Calculated properties

Task: estimate the PBEsol on r2SCAN+rVV10 geometries result for Cd-alloyed BaTiO₃ perovskite with 1 Cd on the Ba sublattice per 8 formula units (stress-free, space group Cm, pseudocubic axes a ≤ b ≤ c) (remark: not checked against measurements; functionals give different space groups).
Answer: average BEC of Ba along a 2.76 e, bb component of the Born effective charge tensor averaged over Ba sites 2.76 e, mean Born effective charge Z*cc of Ba 2.89 e, average BEC of Cd along a 2.78 e, bb component of the Born effective charge tensor averaged over Cd sites 2.78 e and mean Born effective charge Z*cc of Cd 2.65 e

Task: estimate the PBEsol on r2SCAN+rVV10 geometries result for a perovskite BaTiO₃/BaZrO₃ (111) superlattice (3 and 1 cation planes in turn, stress-free, space group Cm, pseudocubic axes a ≤ b ≤ c) (remark: not checked against measurements; functionals give different space groups).
Answer: average BEC of Ba along a 2.77 e, bb component of the Born effective charge tensor averaged over Ba sites 2.77 e, mean Born effective charge Z*cc of Ba 2.79 e, average BEC of Ti along a 6.53 e, bb component of the Born effective charge tensor averaged over Ti sites 6.53 e and mean Born effective charge Z*cc of Ti 6.21 e